At the PBEsol on HSE06 geometries level, the oxygen vacancy next to the aluminum vacancy in theta-Al2O3 (charge -2, spin 1/2, on the Al site with 4 O at a mean 1.77 Å and the O site with 3 Al at a mean 1.83 Å, about Cs symmetry, nucleus: Al with 6 O at 1.81 to 2.08 Å, part of the defect, 7.56 Å from the atom with the most spin) shows a quadrupole coupling eQVzz/h of ²⁷Al of -11.6 MHz and a net spin on the atom (in its Voronoi cell) of 0.000 electrons.